Simulation summary

According to r2SCAN, an O atom (neighbours Ga at 1.86 Å (which has 4 O), In at 2.07 Å (4 O), In at 2.23 Å (6 O); 2.83 Å from the defect) at an O vacancy (charge +1; the missing O was bonded to 1 In, 1 Ga and 2 Zn; nearest metals Ga at 1.8 Å, Zn at 2.0 Å, In at 2.3 Å, Zn at 2.6 Å and Ga at 3.5 Å) in InGaZnO₄ (amorphous, low density, 5.53 g/cm³) (remark: a learned potential made the glass; this form is never the stable one in HSE06) has a l = 0 component of the spin population in the atom's PAW augmentation sphere of 0.007 electrons and a p contribution to the atom's net spin in its projector augmented-wave (PAW) sphere of 0.058 electrons.